r²SCAN gives a Ga atom (bonded to 4 O; 2.32 Å from the defect) at interstitial H (charge +1; as a hydroxyl; nearest metals Ga at 2.3 Å, Ga at 2.4 Å, Ga at 2.7 Å, Ga at 2.9 Å and Ga at 3.0 Å) in a-GaZnO (Ga:Zn = 5:1) (remark: not checked against measurements; a learned potential made the glass; without the cell's charged background, about 0.2 eV higher per unit of positive charge; with the core hole its sign may differ) a Ga 1s binding energy shift in the initial-state approximation, relative to the Ga mean in the pristine film of 0.17 eV and a defect-induced initial-state shift in the Ga 1s binding energy of the same atom of 0.38 eV.

r²SCAN gives a Ga atom (bonded to 4 O; 2.69 Å from the defect) at interstitial H (charge -1; as H on metal; nearest metals Zn at 1.7 Å, Ga at 1.8 Å, Ga at 2.7 Å, Zn at 2.8 Å and Zn at 3.0 Å) in a-GaZnO (Ga:Zn = 1:2) (remark: not checked against measurements; a learned potential made the glass; usually not the lowest form at this charge; includes a lasting rearrangement of the glass; without the cell's charged background, about 0.2 eV higher per unit of positive charge; with the core hole its sign may differ) a Ga 1s binding energy shift in the initial-state approximation, relative to the Ga mean in the pristine film of 0.15 eV and a defect-induced initial-state shift in the Ga 1s binding energy of the same atom of -0.13 eV.

r²SCAN predicts that a Ga atom (bonded to 4 O; 2.66 Å from the defect) at an O vacancy (charge +2; the missing O was bonded to 1 In and 2 Ga; nearest metals In at 1.9 Å, Ga at 2.0 Å, Ga at 2.6 Å, Ga at 2.7 Å and In at 3.3 Å) in a-InGaO (In:Ga = 1:5) (remark: not checked against measurements; a learned potential made the glass; includes a lasting rearrangement of the glass; without the cell's charged background, about 0.2 eV higher per unit of positive charge; with the core hole its sign may differ) has a Ga 1s binding energy shift in the initial-state approximation, relative to the Ga mean in the pristine film of 0.40 eV and a defect-induced initial-state shift in the Ga 1s binding energy of the same atom of 0.22 eV.

r²SCAN predicts that a Ga atom (bonded to 4 O; 3.56 Å from the defect) at an O vacancy holding one H (charge +1; as H on metal; the missing O was bonded to 3 Ga; nearest metals Ga at 1.6 Å, Ga at 2.2 Å, Ga at 2.7 Å, Zn at 3.2 Å and Ga at 3.5 Å) in a-GaZnO (Ga:Zn = 2:1) (remark: not checked against measurements; a learned potential made the glass; without the cell's charged background, about 0.2 eV higher per unit of positive charge; with the core hole its sign may differ) has a Ga 1s binding energy shift in the initial-state approximation, relative to the Ga mean in the pristine film of -0.07 eV and a defect-induced initial-state shift in the Ga 1s binding energy of the same atom of -0.03 eV.